Calculated properties

Within DFT-r2SCAN, hexagonal V₂AlC (vanadium aluminum carbide) (P6₃/mmc) (MAX-phase structure, in shear on (0001) along [1-100], other stresses relaxed) is found to have a d(V–Al) of the most stretched bond at shear strain γ = 0% of 2.723 Å, a d(V–Al) of the most stretched bond at shear strain γ = 1.4% of 2.747 Å, a d(V–Al) of the most stretched bond at shear strain γ = 3.5% of 2.789 Å, a d(V–Al) of the most stretched bond at shear strain γ = 7% of 2.875 Å, a d(V–Al) of the most stretched bond at shear strain γ = 8.8% of 2.935 Å and a d(V–Al) of the most stretched bond at shear strain γ = 10.5% of 3.002 Å.